Calculated properties

interstitial oxygen near the 4H-SiC(1-100)/SiO$_{2}$ interface (depth 1.8 Å on the 4H-SiC side of interface 2, 1-C/1-Si bonded at q = +2, 3-fold Si bonded at q = -2) was studied in hybrid DFT (HSE06) (remark: one site in one model; one charge is only metastable; includes a wider rearrangement of the stack; the defect moves or rebonds away from this site; this method missed its lab check; includes rebonding), where its vertical transition level for charge +1 to 0 above the VBM of 4H-SiC equals 2.38 eV, its E$_{rel}$ (q: +1 → 0, after the vertical transition) equals 2.89 eV and its ΔQ (+1/0) equals 8.7 amu^½ Å.

An O atom (neighbours Ga at 1.87 Å (which has 4 O), Ga at 1.88 Å (4 O), Ga at 1.92 Å (4 O); 2.56 Å from the defect) at an O vacancy holding one H (charge +1; as H on metal; the missing O was bonded to 3 Ga; nearest metals Ga at 1.9 Å, Ga at 2.2 Å, Ga at 2.6 Å, Ga at 2.7 Å and Ga at 2.9 Å) in amorphous Ga$_{2}$O$_{3}$ was studied in HSE06 on r²SCAN geometries (remark: such values missed their lab check; a learned potential made the glass), where its ¹⁷O quadrupole coupling constant (C_Q) equals 6.37 MHz and its EFG asymmetry parameter η equals 0.13.

An H atom (of a hydroxyl; nearest O at 0.972 and 2.41 Å; its O has Zn at 2.08 Å (which has 4 O), In at 2.17 Å (6 O), Zn at 2.21 Å (6 O)) at interstitial H (charge +1; as a hydroxyl; nearest metals Zn at 2.5 Å, In at 2.6 Å, Zn at 2.7 Å, Ga at 2.9 Å and Zn at 2.9 Å) in a-In–Ga–Zn–O with cation ratio In:Ga:Zn = 2:1:1 was studied in HSE06 on r²SCAN geometries (remark: such values missed their lab check, which had only other elements; a learned potential made the glass; includes a lasting rearrangement of the glass), where its ²H C_Q equals 0.283 MHz and its EFG asymmetry parameter η equals 0.05.

Within rev-vdW-DF2, the band of the C-C stretch of CH3 bonded to C (mixed with the skeletal bend at C bonded to three C and Hf; 2 modes per cell) at the reacting site after the step O-H* + Hf(MeCp)2Me(OMe) → O-Hf(MeCp)2Me* + MeOH on α-cristobalite SiO$_{2}$(101) slab bearing 4.9 single silanols (≡Si-OH) per square nanometer of surface (cell area 1.6 nm²) (remark: not checked against measurements; the product may have lower forms) is found to have an infrared intensity I$_{⊥}$ (per cell, field perpendicular to the surface plane) of 1.4 km/mol.

Within DFT (r2SCAN), vacancy-mediated migration of tin in cubic niobium carbide (#225) (replacing niobium, with a niobium-site vacancy as its partner) (remark: this method missed its lab check; an upper bound) is found to have an extrinsic diffusion activation energy (fixed vacancy concentration) of 4.67 eV.

Within PBEsol on r²SCAN geometries, interstitially incorporated Sn in amorphous TiN (starting positions at the largest voids, after relaxation, mean over sites) (remark: the same calculation in r2SCAN missed its lab check; a learned potential made the glass; the glass settled further at some sites; single hops understate the barrier to diffusion) is found to have an activation energy of the lowest-barrier elementary jump of 2.41 eV.

Within BEEF-vdW on rev-vdW-DF2 geometries, an ordered monolayer of the thiol C6HF5S (R-SH → RS* + H*, R = pentafluorophenyl, H* on a surface anion) on bare monoclinic WO3(001) (remark: not checked against measurements; a small difference, which magnifies errors; at one density or more, protons moved, so the layer isn't quite the equation's product) is found to have a reaction energy per additional molecule as coverage goes from 1.84 to 3.69 nm⁻² (negative if favourable) of -0.7 eV.

Within hybrid DFT (HSE06), oxygen interstitial near the heterointerface of an amorphous Al$_{2}$O$_{3}$ film on amorphous In$_{3}$GaZn$_{2}$O$_{8}$ (located 7.3 Å from interface 2 within a-In$_{3}$GaZn$_{2}$O$_{8}$, at q = +2 bonded to 1 In + 1 O + 1 Zn, at q = -2 bonded to 2 In + 2 Zn) (remark: one site in one model; this method missed its lab check) is found to have an isotropic hyperfine coupling constant A$_{iso}$ of the 17O nucleus with the most spin density, charge state -1 of -55.9 MHz.

Within r²SCAN with a full core hole, an O atom (of a hydroxyl; neighbours Zn at 1.98 Å (which has 5 O), Zn at 2.05 Å (4 O), In at 2.33 Å (6 O); H at 1.002 Å; 1.0 Å from the defect) at interstitial H (charge +1; as a hydroxyl; nearest metals Zn at 2.2 Å, Zn at 2.4 Å, Zn at 2.5 Å, Ga at 2.5 Å and In at 2.7 Å) in a-In–Ga–Zn–O with cation ratio In:Ga:Zn = 1:1:2 (remark: such values missed their lab check; a learned potential made the glass) is found to have an oxygen K-edge absorption threshold shift ΔE relative to the same atom in the absence of the defect of 1.79 eV and an O K-edge XAS spectral centroid relative to that of the same atom in the absence of the defect of 0.73 eV.

F on O's site next to a vacancy of In in bixbyite In2O3 (Ia-3) (on the In site with 6 O neighbours at a mean 2.19 Å, net spin 1 μB at charge -1 and 0 μB at charge -2) was studied in HISS (remark: one charge is never the lowest (negative U); the host also self-traps holes; from an extrapolated curve; such barriers missed their lab check, and real ones can be far lower), where its classical h⁺ capture barrier (CCD curve crossing, q$_{initial}$ = -2) equals 0.19 eV.

an O vacancy with 2 N in place of 2 O beside it near the interface of amorphous Al2O3 on β-Ga2O3(-201) (at a depth of 1.1 Å inside the β-Ga$_{2}$O$_{3}$, measured from interface 1) was studied in DFT (r2SCAN) (remark: one site in one model; a metastable level in HSE06; the same calculation in HSE06 missed its lab check), where its (0/-1) charge-state transition level above the valence-band edge of β-Ga$_{2}$O$_{3}$ equals 2.28 eV and its (-1/-2) charge-state transition level above the valence-band edge of β-Ga$_{2}$O$_{3}$ equals 2.36 eV.

Within DFT (r2SCAN), potassium on a lattice site in cubic tantalum (#229) is found to have a q$_{Bader}$(K) of 0.43 e, a local magnetic moment on K of 0 Bohr magnetons, a trace of the relaxation volume tensor of 10.0 Å³ and a d$_{min}$(K-Ta) of 3.00 Å.

Antisite zinc on the gallium sublattice paired with a gallium-site vacancy in monoclinic IGZO (#10) (ordered cation arrangement, net magnetization 3 μB (q = +1), 2 μB (q = 0), local-minimum rather than ground-state structure for q = +1) was studied in DFT (r2SCAN) (remark: the same atoms are lower as another defect; one charge would lose its carrier to a band; one vibration describes it poorly; such barriers missed their lab check, and real ones can be far lower), where its classical electron-capture energy barrier from the crossing of the configuration-coordinate curves, initial charge +1 equals 1.86 eV.

A free-standing [100] NW (diameter 0.83 nm) of cubic triniobium aluminide (#223) (wire stoichiometry Al$_{4}$Nb$_{12}$, 16 atoms in the 1D unit cell, temperature 300 K, axial current flow) was studied in RPBE on rescaled r²SCAN geometries (remark: not checked against measurements; very sensitive to the Fermi level), where its ballistic conductance at -0.2 eV relative to the Fermi level equals 4.31 G₀, its ballistic conductance at -0.1 eV relative to the Fermi level equals 3.55 G₀, its ballistic conductance at +0.1 eV relative to the Fermi level equals 4.79 G₀ and its ballistic conductance at +0.2 eV relative to the Fermi level equals 4.72 G₀.

Within r²SCAN+rVV10, the etch step (*N)2(*NH)SiF + HF(g) + H2O(g) → (*N)2SiF2···*NH2 + H2O(g) (HF adding across the Si-N back bond (to *NH), with H2O as the proton's relay) on NH$_{2}$/NH-terminated β-Si$_{3}$N$_{4}$(0001) (6.0 and 6.0 nm⁻², respectively) (1.50 nm² surface cell) (remark: this method missed its lab check on barriers; a lower path may exist) is found to have an energy barrier from the adsorbed state of 1.49 eV, an apparent activation barrier relative to the separated reactants of 0.06 eV, an E$_{a}$,reverse relative to an intermediate of 0.93 eV and an effective activation energy E$_{a}$,eff (largest uphill climb from any state to a later one, desorption included) of 1.50 eV.

Within hybrid DFT (HSE06), interstitial Sb in zinc-blende GaP (F-43m) (in the lowest form on its migration path) (remark: a rival form or path lies close; not checked against measurements) is found to have a relaxation volume (charge state -1, electron reservoir at the VBM) of 36.8 Å³ and a charge-state -1 relaxation volume, Fermi level pinned to the conduction band edge of 40.1 Å³.

Within DFT (r2SCAN), the F-43m phase of BP with Ge-for-P substitution at 3.12% of the P positions (doping level 1.3×10²¹ cm⁻³) (periodic neutral impurities, r2SCAN lattice of the undoped host, spin-orbit coupling neglected) (remark: the same calculation in HSE06 missed its lab check) is found to have a hole conductivity effective mass of 0.430 mₑ and a plasma energy E$_{p}$ without background dielectric screening of 2.07 eV.

A boron atom occupying an aluminum lattice site paired with an yttrium atom occupying an aluminum lattice site in aluminum nitride (charge +1, spin 1/2, about Cs symmetry, nucleus: Al with 4 N at 1.87 to 1.94 Å, 1.94 Å from the atom with the most spin) was studied in r²SCAN on HSE06 geometries, where its e²qQ/h of ²⁷Al equals 6.25 MHz and its Voronoi spin population of the atom equals -0.002 electrons.

Sn at the coincidence interface of Ru(0001) with Si-terminated 3C-SiC(111) (substituting on the most compressed Ru site, one solute atom per 0.76 nm², matched at 4:3 surface cells, rotated by 30°, SiC strained by 1.4% and 1.4%) was studied in DFT (r2SCAN) (remark: not checked against measurements; an idealized interface, with no sites tried inside the SiC), where its segregation energy relative to a substitutional site in bulk Ru (negative = favorable segregation) equals 0.40 eV.

Within RPBE, aluminum diffusion in bulk face-centered cubic iridium (remark: the same calculation in r2SCAN missed its lab check) is found to have an energy difference between substitutional Al and the most stable state of Al there of 0.00 eV and a relative energy of the substitutional Al–vacancy pair on Ir sites, referenced to the most stable Al state there of 1.52 eV.

Within harmonic transition-state theory on RPBE//rev-vdW-DF2, the SiCl$_{4}$* → SiCl$_{3}$* + Cl* elementary reaction on Si-terminated PtSi ((011) facet, axes b < a < c) with an F precoverage of 5.1 per nm² (surface cell area 1.58 nm²) (remark: the surface itself rearranges; the layer rearranges into a higher form than its reference, and a lower one may exist; may be too fast, as any rise to the separated fragments isn't counted) is found to have a common logarithm of the reaction probability per surface collision from the gas phase at 300 °C, layer blocking not included of -28.2.

Within HSE06 on r²SCAN geometries, a Zn atom (bonded to 5 O; 3.83 Å from the defect) at interstitial H (charge -1; as H on metal; nearest metals Ga at 1.6 Å, Ga at 1.8 Å, Ga at 2.8 Å, In at 3.0 Å and Ga at 3.2 Å) in a-In–Ga–Zn–O with cation ratio In:Ga:Zn = 1:2:1 (remark: such values missed their lab check; a learned potential made the glass; usually not the lowest form at this charge) is found to have a C_Q(⁶⁷Zn) of 19.0 MHz.

Rh (Fm-3m) (in compression along [110], other stresses relaxed) was studied in DFT (r2SCAN) (remark: past the first instability in r2SCAN), where its deformation energy (19% compressive strain) equals 1148.8 meV atom⁻¹, its deformation energy (20% compressive strain) equals 1275.5 meV atom⁻¹ and its deformation energy (22% compressive strain) equals 1572.8 meV atom⁻¹.

An In atom (with a share of the trapped electrons; neighbours O at 2.08, 2.09 and 2.24 Å; nearest metal In at 2.92 Å; 1.36 Å from the defect) at an O vacancy (charge 0; the missing O was bonded to 4 In; nearest metals In at 1.4 Å, In at 2.1 Å, In at 2.2 Å, In at 2.5 Å and In at 3.8 Å) in amorphous In-Ga-Zn oxide (In:Ga:Zn = 10:1:1) was studied in HSE06 ΔSCF on r²SCAN geometries (remark: not checked against measurements; a learned potential made the glass; it may ionize in a larger cell), where its In 3d core-level shift (CLS) from the mean In binding energy in the pristine film equals -0.35 eV.